Computed values

intermetallic LiTiPdIn in F-43m was studied in DFT (PBEsol) (remark: doubtful), where its average electronic part of the relative permittivity equals 24.82 and its n_∞ (orientational average) equals 4.981.